First-principles data

Q: What does r2SCAN meta-GGA give for PbInBaH in P3m1, No. 156 (element: Ba)?
A: The frequency of the softest of the zone-centre optic and cell-doubling modes calculated with r2SCAN is 32 1/cm.